Simulation summary

We ran PBE+D3(BJ) on an atomically thin sheet of 3R-TaS₂ (4 layers) and found that its mean distance to the nearest neighbour is 2.468 Å, its height between the outermost atoms is 21.06 Å and its mean spacing of the layers is 5.972 Å.

When the (001) surface plane of FeSi-type CoSi (8.9 Å film) is calculated with PBE, the mean distance to the nearest neighbour is 2.308 Å, the distance between the film's outermost nuclei is 7.349 Å and the shortest distance between two atoms is 2.287 Å.

We ran PBEsol on the (110) surface plane of MoGeSi (C2/m) (6.0 Å film) and found that its mean distance to the nearest neighbour is 2.539 Å, its distance between the film's outermost nuclei is 4.895 Å and its shortest distance between two atoms is 2.500 Å.

We ran r²SCAN+D3(BJ) on an atomically thin sheet of AgBiPCl (R3m) (2 layers) and found that its mean distance to the nearest neighbour is 2.649 Å, its height between the outermost atoms is 12.12 Å and its mean spacing of the layers is 7.512 Å.